Calculated properties

Crystal; Space group; Case; Theory; Remark; Result
Ga3In2P5; R3m; -; GFN1-xTB (tight binding); -; volume 23.7 Å³/atom
O5 S1 Sr2; C2/m, #12; -; GGA-PBEsol; doubtful; hole mass (harmonic mean over directions) 2.178 m_e
S3 Se3 Sn2 Ti1; P3m1, #156; -; GGA-PBEsol; -; calculated band gap 0.15 eV
Hf1 N2 Nb1; P-6m2, #187; in the HfMoN₂ lattice; GGA-PBE; -; "density of states within about 0.2 eV of the Fermi level 0.314 states/eV per atom; mean Fermi velocity 4.737 10⁵ m/s"